Computed values

compound, symmetry, system, functional, remark, lowest eigenvalue of the saddle-point elastic dipole tensor relative to the orientation-averaged ground state (positive for lattice expansion) [eV], intermediate principal value of the saddle-point elastic dipole tensor relative to the orientation-averaged ground state (positive = expansive) [eV], largest principal value of the saddle-point elastic dipole tensor relative to the orientationally averaged ground-state dipole tensor (positive for lattice expansion) [eV]
θ-Al2O3, C2/m, "Be migration by the vacancy mechanism, path: the lowest for long-range travel along one line, on Al's site, paired with a vacancy of Al, charge -4", HSE06, the pair may not be bound; a rival form or path lies close; not checked against measurements, -4.1, -0.7, 25.1
MgO, -, "migration of the F_O–V_O pair, path: the lowest for long-range travel, charge +3", PBEsol, the pair may not be bound; not checked against measurements, -1.5, 5.8, 13.3
cubic Sc2O3, Ia-3, "migration of the Ti_Sc–V_Sc pair, path: the lowest for long-range travel, charge -2", r2SCAN, a rival form or path lies close; not checked against measurements, -5.2, 6.6, 17.1
3C-SiC, F-43m, "migration of the As_Si–V_Si pair, path: the lowest for long-range travel, charge 0", PBEsol, a rival form or path lies close; not checked against measurements, -3.3, 15.6, 24.0
rutile SnO2, P42/mnm, "diffusion of interstitial manganese, path: the lowest for long-range travel along one line, charge +2", DD-r2SCAN, the supercell may bias an open shell's anisotropy; not checked against measurements, 0.8, 0.8, 1.0
zircon-type HfSiO4, -, "diffusion of interstitial nickel, path: the lowest for long-range travel along one line, charge 0", r2SCAN, not checked against measurements, -1.6, -1.1, 2.8
cubic Y2O3, Ia-3, "diffusion of interstitial lanthanum, path: the lowest for long-range travel, charge +3", r2SCAN, not checked against measurements, 0.0, 7.9, 11.8
InP, -, "diffusion of interstitial hafnium, path: the lowest for long-range travel, charge +4", HSE06, the same calculation in r2SCAN missed its lab check, -3.9, 3.3, 3.3
θ-TaN, -, "migration of the S_N–V_N pair, path: the lowest for long-range travel within one plane", r2SCAN, a rival form or path lies close; not checked against measurements, -1.3, 7.7, 10.3